GeSi7 [R3, No. 146] by GGA-PBEsol -> atomic volume 18.3 Å^3/atom
SnSiO4 [Cc], +2.4% uniaxial strain along [010] by LAK -> electron effective mass 0.50 m_e
α-Ti [P6_3/mmc, No. 194] by revTPSS -> density of electronic states g(E) within roughly 0.2 eV on either side of the Fermi level 1.013 states/eV per atom
GaIn2YN4 [I4/mmm, No. 139] by GGA-PBE -> cell length a 4.790 Å, cell length c 8.934 Å, mass density 7.199 g/cm³, mean NN distance 2.181 Å
MgSnO2 [P4mm, No. 99], external pressure of 6 GPa by DFT-LDA -> atomic volume 14.1 Å^3/atom
Sb2SeTe2, two-dimensional crystal, uniaxial strain of -0.5% parallel to the shortest primitive vector by MACE-MPA-0 (machine-learned potential) -> strain energy per atom 0.101 meV/atom, uniaxial stress (tension positive) -0.203 N/m
Ti2PbCaO6 [P4/mmm, No. 123] by DFT-LDA -> atomic volume 11.4 Å^3/atom
GeSi2 [P-3m1], +2.4% uniaxial strain along [1-100] by rSCAN -> electron effective mass 0.29 m_e